r²SCAN run on cubic Fe (elemental iron) (Fm-3m) (remark: doubtful) finished: bulk modulus B = 315 GPa [experimental value: Fe (Im-3m): bulk modulus 170 GPa (isothermal)]
MACE-MPA-0+D3(BJ) (machine-learned potential) run on CsRbAu2O4 (Amm2) (remark: doubtful: it relaxed to a cell whose proportions differ from the given one's by over 8%) finished: bulk modulus B = 36 GPa
MACE-MPA-0 (machine-learned potential) run on monoclinic Co7PtGe7Si (Cm) finished: bulk modulus B = 153 GPa
PET-OMat-S (machine-learned potential) run on A15 Ta3Ge finished: bulk modulus B = 180 GPa
r2SCAN+D3(BJ)-ATM run on orthorhombic In3GaAs3Bi (Amm2) finished: bulk modulus B = 53 GPa
GGA-PBEsol run on rhombohedral ordered Sn0.5Ge0.25Si0.25 (R3m) finished: bulk modulus B = 57 GPa
GGA-PBEsol run on orthorhombic ordered Sn0.125Si0.875 (Pmm2), on the lattice of GeSi7 finished: bulk modulus B = 107 GPa
MACE-MPA-0 (machine-learned potential) run on Ti3VCN3 (Amm2) finished: bulk modulus B = 270 GPa
GGA-PBEsol run on tetragonal VSiO4 (I4_1md) finished: bulk modulus B = 274 GPa
rev-vdW-DF2 run on trigonal TaTiS4 (P-3m1) finished: bulk modulus B = 47 GPa
MACE-MPA-0 (machine-learned potential) run on L12 Zn3Nb (Pm-3m) finished: bulk modulus B = 168 GPa
rev-vdW-DF2 run on full-Heusler Pd2LiGe finished: bulk modulus B = 121 GPa